First-principles data

PET-OMAD-S (machine-learned potential) gives tetragonal TaN (tantalum mononitride) in No. 109 a Hill shear modulus of 193.5 GPa, a Young's modulus (Voigt–Reuss–Hill average) of 480.6 GPa, a C11 of 607.2 GPa, a C12 of 180.1 GPa, a C13 of 160.0 GPa and a C33 of 579.1 GPa. In the lab, TaN (ε, P-62m) shows a Young's modulus of 575.65 GPa (293 K).
PET-OMAD-S (machine-learned potential) predicts that bcc potassium metal (at 6 GPa) has a Hill shear modulus of 3.41 GPa, a Young's modulus (Voigt–Reuss–Hill average) of 9.70 GPa, a C11 of 22.06 GPa, a C12 of 19.60 GPa, a C44 of 6.56 GPa and a ν_VRH of 0.421. Experimentally, K (bcc, Im-3m) at ambient pressure has a shear modulus of 1.3 GPa, a Young's modulus of 3.53 GPa, a C12 of 3.15 GPa (single crystal, 295 K, adiabatic), a C44 of 1.9 GPa (298 K) and a Poisson's ratio of 0.35 (298 K, annealed). Experimentally, K (cubic, Im-3m) at ambient pressure has a C11 of 3.7 GPa (single crystal, 295 K).
DFT (PBEsol) predicts that trigonal ScGaN2 in No. 156 (cell parameters taken from ScInN2) has a Hill shear modulus of 56.09 GPa, a Young's modulus (Voigt–Reuss–Hill average) of 136.4 GPa, a C11 of 159.1 GPa, a C12 of 41.45 GPa and a C13 of 44.74 GPa.
PET-OMat-S (machine-learned potential) predicts that trigonal NbTa2C3 in No. 164 has a Hill shear modulus of 174.0 GPa, a Young's modulus (Voigt–Reuss–Hill average) of 438.4 GPa, a C11 of 523.7 GPa, a C12 of 176.5 GPa, a C13 of 213.1 GPa and a C33 of 486.7 GPa.
PET-MAD-S 1.6 (machine-learned potential) predicts that monoclinic GaAl2NSb2 in No. 8 has a Hill shear modulus of 36.92 GPa, a Young's modulus (Voigt–Reuss–Hill average) of 94.23 GPa, a ν_VRH of 0.276, a polycrystalline P-wave velocity of 4.886 km/s, a transverse acoustic velocity v_T in polycrystalline form of 2.718 km/s and an elastic Debye temperature θ_D of 326.1 K.
DFT (PBEsol) gives CaO (calcia) a Hill shear modulus of 80.12 GPa, a Young's modulus (Voigt–Reuss–Hill average) of 195.3 GPa, a C11 of 230.0 GPa, a C12 of 58.69 GPa, a C44 of 76.62 GPa and a ν_VRH of 0.219. As measured, it has a shear modulus of 76.1 GPa (polycrystal, 298 K), a Young's modulus of 181 GPa (polycrystal, 273 K), a C11 of 223 GPa (NaCl type, single crystal, 298 K), a C12 of 59 GPa (NaCl type, single crystal, 298 K), a C44 of 81 GPa (NaCl type, single crystal, 298 K) and a Poisson's ratio of 0.21 (lime).
DFT (PBEsol) predicts that rhombohedral MgSiO3 (magnesium metasilicate) in No. 167 has a Hill shear modulus of 59.23 GPa, a Young's modulus (Voigt–Reuss–Hill average) of 150.2 GPa, a C11 of 256.0 GPa, a C12 of 91.09 GPa and a C13 of 44.92 GPa. Experiment gives MgSiO3 (bridgmanite (perovskite)) a shear modulus of 175 GPa (polycrystal, 298 K, Brillouin scattering). Experiment gives MgSiO3 (phase not stated) a Young's modulus of 90 GPa (ceramic).
DFT (PBEsol) gives tetragonal Pb2TeSe in No. 123 a Hill shear modulus of 27.81 GPa, a Young's modulus (Voigt–Reuss–Hill average) of 70.24 GPa, a max. Γ phonon freq. (computed cell) of 101.1 cm-1, a ν_VRH of 0.263, a polycrystalline P-wave velocity of 3.223 km/s and a transverse acoustic velocity v_T in polycrystalline form of 1.829 km/s.